Calculated properties

Q: What does r²SCAN+rVV10 give for 1T-PtSe₂ monolayer, free-standing, with adjacent upper-face and lower-face Se vacancies at minimum separation and one Pb atom (where it lands) (remark: this method missed its lab check)?
A: The distance from the sheet's mid-plane is 1.98 Å.

Task: estimate the r²SCAN+rVV10 result for one Br atom on free-standing monolayer h-BN with a six-atom pore (one ring) whose 6 edge atoms are each terminated by one H (where it lands).
Answer: distance from the sheet's mid-plane 2.58 Å, Bader charge of Br -0.26 e, magnetic moment in the PAW sphere of Br 0.49 μB, shortest distance from the guest Br to the sheet's N 2.66 Å, largest displacement of an atom of the sheet 0.30 Å and net spin moment 1 μB

Task: estimate the r²SCAN+rVV10 result for one Ta atom on free-standing monolayer 1H-MoSe2 with two neighbouring empty Se columns (at its deepest site) (remark: at its deepest site the atom has taken the place of one Mo, which it pushed off).
Answer: distance from the sheet's mid-plane 0.14 Å, Bader charge of Ta 1.31 e, Hirshfeld moment of Ta 0.11 μB, net spin moment 1 μB, shortest Ta-Se distance 2.51 Å and shortest Ta-Mo distance 2.54 Å